First-principles data

TiGa2Ba4TeO12 [R-3m, No. 166]; HSEsol; volumetric mass density: 7.01 g/cm^3; formation energy ΔE_cp relative to the most competing phases: 23 meV per atom
Pt3Fe2V4 [I4/mmm, No. 139]; r2SCAN meta-GGA; volumetric mass density: 12.43 g/cm^3; formation energy ΔE_cp relative to the most competing phases: 116 meV per atom; cohesion energy: 5.39 eV per atom; N(E_F): 0.62 per eV per atom
K2ZnZrSe4 [Cm]; r2SCAN+rVV10; volumetric mass density: 4.38 g/cm^3; formation energy ΔE_cp relative to the most competing phases: 17 meV per atom; cohesion energy: 3.92 eV per atom
Bi2LiNaSe4 [R-3m, No. 166]; r2SCAN+rVV10; volumetric mass density: 6.31 g/cm^3; formation energy ΔE_cp relative to the most competing phases: 1 meV per atom; cohesion energy: 3.17 eV per atom
Ru8LaSr2CsAs8 [P4/mmm, No. 123]; r2SCAN meta-GGA; volumetric mass density: 7.37 g/cm^3; formation energy ΔE_cp relative to the most competing phases: 5 meV per atom; cohesion energy: 4.80 eV per atom; N(E_F): 0.41 per eV per atom
TaBa2K3O6 [C2/m, No. 12]; r2SCAN+rVV10; volumetric mass density: 5.24 g/cm^3; formation energy ΔE_cp relative to the most competing phases: 6 meV per atom; cohesion energy: 5.32 eV per atom
Tl2MoO4 [Fd-3m]; r2SCAN meta-GGA; volumetric mass density: 7.09 g/cm^3; formation energy ΔE_cp relative to the most competing phases: 41 meV per atom; cohesion energy: 4.64 eV per atom
stannic selenide (SnSe2) [R-3m, No. 166]; r2SCAN+rVV10; volumetric mass density: 5.70 g/cm^3; formation energy ΔE_cp relative to the most competing phases: 6 meV per atom; cohesion energy: 3.37 eV per atom [experiment: SnSe2 (P-3m1): cohesive energy = 3.03 eV per atom (heats of formation); SnSe2 (trigonal, P-3m1): density = 6.01 g/cm³]
In3Pd2 [P-3m1, No. 164]; r2SCAN meta-GGA; volumetric mass density: 9.27 g/cm^3; formation energy ΔE_cp relative to the most competing phases: -38 meV per atom; cohesion energy: 3.63 eV per atom; N(E_F): 0.27 per eV per atom
Zr4Ca23BaO32 [Cmmm, No. 65]; r2SCAN0; volumetric mass density: 3.66 g/cm^3; formation energy ΔE_cp relative to the most competing phases: 46 meV per atom
Zr2N2Te [P-3m1, No. 164]; r2SCAN meta-GGA; volumetric mass density: 6.69 g/cm^3; formation energy ΔE_cp relative to the most competing phases: -59 meV per atom; cohesion energy: 6.28 eV per atom; N(E_F): 0.11 per eV per atom
Al7Ga6MoSb6As7O [P1, No. 1]; r2SCAN+rVV10; volumetric mass density: 4.76 g/cm^3; cohesion energy: 3.60 eV per atom
copper vanadium telluride (Cu3VTe4) [P-42m, No. 111]; r2SCAN+rVV10; volumetric mass density: 6.36 g/cm^3; formation energy ΔE_cp relative to the most competing phases: 58 meV per atom; cohesion energy: 3.64 eV per atom
IrRu3Te8 [Pnma, No. 62]; r2SCAN meta-GGA; volumetric mass density: 8.95 g/cm^3; formation energy ΔE_cp relative to the most competing phases: 7 meV per atom; cohesion energy: 4.06 eV per atom; N(E_F): 0.09 per eV per atom
rutile tin(IV) oxide; r2SCAN+rVV10; volumetric mass density: 6.95 g/cm^3; formation energy ΔE_cp relative to the most competing phases: -548 meV per atom; cohesion energy: 5.01 eV per atom [experiment: density = 6.95 g/cm³ (298 K), cohesive energy = 330 kcal/mol (rutile)]
Tl5Ti12C8 [P-6m2, No. 187]; r2SCAN meta-GGA; volumetric mass density: 8.00 g/cm^3; formation energy ΔE_cp relative to the most competing phases: 20 meV per atom; cohesion energy: 5.86 eV per atom; N(E_F): 0.31 per eV per atom
AlCu4Zr [F-43m, No. 216]; r2SCAN meta-GGA; volumetric mass density: 7.49 g/cm^3; formation energy ΔE_cp relative to the most competing phases: 83 meV per atom; cohesion energy: 4.35 eV per atom; N(E_F): 0.51 per eV per atom
Sc8Gd7SrHO15 [Cm, No. 8]; r2SCAN meta-GGA; volumetric mass density: 5.28 g/cm^3; formation energy ΔE_cp relative to the most competing phases: 128 meV per atom; cohesion energy: 6.24 eV per atom
Zn16Ge7Te32 [P-42m], no spin; r2SCAN+rVV10; volumetric mass density: 5.56 g/cm^3; cohesion energy: 2.76 eV per atom
BaMg4Te4S [P213]; r2SCAN+rVV10; volumetric mass density: 3.86 g/cm^3; formation energy ΔE_cp relative to the most competing phases: 101 meV per atom; cohesion energy: 3.54 eV per atom
NiHfF7 [P212121]; r2SCAN+rVV10; volumetric mass density: 5.73 g/cm^3; formation energy ΔE_cp relative to the most competing phases: 62 meV per atom; cohesion energy: 5.09 eV per atom
ZrGeSi [Cmcm, No. 63]; r2SCAN meta-GGA; volumetric mass density: 6.06 g/cm^3; cohesion energy: 5.37 eV per atom; N(E_F): 0.215 per eV per atom
Y6Ni16SnGe6 [Fm-3m]; r2SCAN meta-GGA; volumetric mass density: 7.87 g/cm^3; formation energy ΔE_cp relative to the most competing phases: 33 meV per atom; cohesion energy: 4.87 eV per atom; N(E_F): 0.70 per eV per atom
Ca3SnGe2B6O18 [P-1, No. 2]; r2SCAN meta-GGA; volumetric mass density: 3.94 g/cm^3; formation energy ΔE_cp relative to the most competing phases: 11 meV per atom; cohesion energy: 6.12 eV per atom